r2SCAN run on AlCdCuNi in F-43m (remark: doubtful: it includes the strain energy of another functional's geometry) finished: heat of formation = 0.04 eV/atom
PBE run on BrKNi2P in I4mm, under 3 GPa finished: unit cell dimension a = 3.623 angstrom, cell length c = 14.63 angstrom, density = 4.623 g/cc, mean nearest-neighbour distance = 2.511 angstrom, d_min(Ni–first shell) = 2.178 angstrom, first-shell Ni bond distance (max.) = 2.178 angstrom
GFN1-xTB (tight binding) run on Al4P3N in P-43m (remark: without LO-TO splitting) finished: highest optical phonon frequency at Γ = 383 cm⁻¹
LDA run on LuPd3 in Pm-3m (remark: doubtful) finished: density of states within about 0.2 eV of the Fermi energy = 0.597 states/eV per atom
HSE06@PBE run on PbSiO3 (lead(II) metasilicate) in Pm-3m, ε_biax = +1.6% in the (111) plane, all other strains zero finished: calculated Eg^dir = 4.319 eV
GFN1-xTB (tight binding) run on SnGe6Si in R3m finished: mean atomic volume = 25.0 Å^3/atom
PBE+U run on Gd3Ni7P4 in C2/m finished: mean atomic volume = 14.4 Å^3/atom
rev-vdW-DF2 run on Au4C2Ge in R3m finished: heat of formation = 1.16 eV/atom
PBE run on ordered In0.5Ga0.5Te in P4/mmm finished: bulk modulus B0 = 42 GPa
rev-vdW-DF2 run on ordered Sn0.5Ge0.5Te in Pmn2_1 finished: density = 6.181 g/cc, mean nearest-neighbour distance = 2.886 angstrom, unit cell dimension a = 4.317 angstrom, unit cell dimension b = 11.96 angstrom, cell length c = 4.648 angstrom, average distance from the Te site to its 3 nearest neighbors = 2.915 angstrom
LDA run on CuO4Pb2Zn in P4/mmm, using the Pb2CuCdO4 cell parameters finished: density of states within about 0.2 eV of the Fermi energy = 0.099 states/eV per atom
r2SCAN run on ordered W0.5Mo0.5 in Ama2, under uniaxial strain of +2.4% in the [010] direction, other dimensions fixed finished: mean nearest-neighbour distance = 2.613 angstrom, d_min(W–first shell) = 2.556 angstrom, first-shell W bond distance (max.) = 3.153 angstrom
PBE run on ordered Cd0.5Zn0.5Se in P3m1, using the CdZnS2 cell parameters (remark: without LO-TO splitting) finished: highest optical phonon frequency at Γ = 249 cm⁻¹
r2SCAN+rVV10 run on ordered Hf0.5Ti0.5Ge in Pmma (remark: doubtful: it includes the strain energy of another functional's geometry) finished: heat of formation = -0.49 eV/atom
SCAN run on KS2Sb in C2/c, [001], [010] shear strain component = +3.38% finished: harmonic mean of the directional hole effective masses = 0.916 mₑ
optB88-vdW run on Ag2Au3Pt4Sn3 in P-3m1, under 3 GPa finished: density of states within about 0.4 eV of the Fermi energy = 0.392 states/eV per atom